Computed values

crystal  space group  method  remark  result
monoclinic TaSbO<sub>5</sub>  Pm, #6  PBEsol  -  min. Ta–1NN distance 1.864 Å; maximum first-shell Ta–neighbour separation r<sub>max</sub> 2.199 Å
TaNbV2O10  Pm  PBE  -  min. Ta–1NN distance 1.823 Å; maximum first-shell Ta–neighbour separation r<sub>max</sub> 1.927 Å
monoclinic ZrTa<sub>2</sub>C<sub>3</sub>  P2<sub>1</sub>/m, #11  r²SCAN  -  min. Ta–1NN distance 2.227 Å; maximum first-shell Ta–neighbour separation r<sub>max</sub> 2.264 Å
monoclinic Ta<sub>3</sub>Nb<sub>3</sub>C<sub>2</sub>N<sub>4</sub>  Pm, #6  PBE  -  min. Ta–1NN distance 2.042 Å; maximum first-shell Ta–neighbour separation r<sub>max</sub> 2.196 Å
monoclinic LaYTa<sub>2</sub>O<sub>8</sub>  P2, #3  PBEsol  -  min. Ta–1NN distance 1.873 Å; maximum first-shell Ta–neighbour separation r<sub>max</sub> 2.204 Å
monoclinic Ta<sub>6</sub>O  C2/m, #12  PBEsol  -  min. Ta–1NN distance 2.052 Å; maximum first-shell Ta–neighbour separation r<sub>max</sub> 2.247 Å
monoclinic TiTa<sub>2</sub>NbC<sub>4</sub>  P2/m, #10  r²SCAN  -  min. Ta–1NN distance 2.209 Å; maximum first-shell Ta–neighbour separation r<sub>max</sub> 2.231 Å
monoclinic Hf<sub>2</sub>TaS<sub>5</sub>Se  Cm, #8  PBE+D3(BJ)  -  min. Ta–1NN distance 2.461 Å; maximum first-shell Ta–neighbour separation r<sub>max</sub> 2.590 Å
monoclinic Ta<sub>2</sub>WC<sub>3</sub>  C2/m, #12  PBEsol  -  min. Ta–1NN distance 2.194 Å; maximum first-shell Ta–neighbour separation r<sub>max</sub> 2.222 Å
monoclinic Ta<sub>3</sub>VO<sub>8</sub>  P2/m, #10  PBE  -  min. Ta–1NN distance 1.910 Å; maximum first-shell Ta–neighbour separation r<sub>max</sub> 2.135 Å
monoclinic Ta<sub>2</sub>TiVC<sub>4</sub>  P2/m, #10  PBEsol  -  min. Ta–1NN distance 2.187 Å; maximum first-shell Ta–neighbour separation r<sub>max</sub> 2.203 Å
orthorhombic Ta<sub>2</sub>O<sub>5</sub>  Pmmn, #59  PBE  doubtful  min. Ta–1NN distance 1.884 Å
monoclinic TaIrO<sub>4</sub>  P2<sub>1</sub>/c, #14  r²SCAN  -  min. Ta–1NN distance 1.991 Å; maximum first-shell Ta–neighbour separation r<sub>max</sub> 2.031 Å
1T'-TaTe<sub>2</sub>  C2/m, #12  PBE+D3(BJ)  -  min. Ta–1NN distance 2.671 Å; maximum first-shell Ta–neighbour separation r<sub>max</sub> 2.892 Å
monoclinic LaTaO<sub>4</sub>  P2/c, #13  PBE  -  min. Ta–1NN distance 1.886 Å; maximum first-shell Ta–neighbour separation r<sub>max</sub> 2.223 Å
monoclinic TaNbN<sub>2</sub>  C2, #5  PBE  -  min. Ta–1NN distance 2.045 Å; maximum first-shell Ta–neighbour separation r<sub>max</sub> 2.174 Å
monoclinic Ta<sub>3</sub>V  P2/m, #10  PBEsol  -  min. Ta–1NN distance 2.746 Å; maximum first-shell Ta–neighbour separation r<sub>max</sub> 3.324 Å
monoclinic TaNbO<sub>5</sub>  Pm, #6  PBEsol  -  min. Ta–1NN distance 1.928 Å; maximum first-shell Ta–neighbour separation r<sub>max</sub> 2.161 Å
monoclinic Ta<sub>2</sub>W<sub>3</sub>N<sub>5</sub>  Cm, #8  r²SCAN  -  min. Ta–1NN distance 2.185 Å; maximum first-shell Ta–neighbour separation r<sub>max</sub> 2.219 Å
monoclinic TiTaVSi<sub>6</sub>  P2, #3  r²SCAN  -  min. Ta–1NN distance 2.588 Å; maximum first-shell Ta–neighbour separation r<sub>max</sub> 2.727 Å
Ta5Nb  P2/m  PBEsol  -  min. Ta–1NN distance 2.829 Å; maximum first-shell Ta–neighbour separation r<sub>max</sub> 3.306 Å
monoclinic Ti<sub>3</sub>TaSi<sub>8</sub>  Cm, #8  PBEsol  -  min. Ta–1NN distance 2.589 Å; maximum first-shell Ta–neighbour separation r<sub>max</sub> 2.872 Å
monoclinic TaNb<sub>2</sub>AsP<sub>2</sub>  Cm, #8  PBE  -  min. Ta–1NN distance 2.549 Å; maximum first-shell Ta–neighbour separation r<sub>max</sub> 2.627 Å
monoclinic ZrTa<sub>7</sub>C<sub>8</sub>  P2/m, #10  r²SCAN  -  min. Ta–1NN distance 2.215 Å; maximum first-shell Ta–neighbour separation r<sub>max</sub> 2.254 Å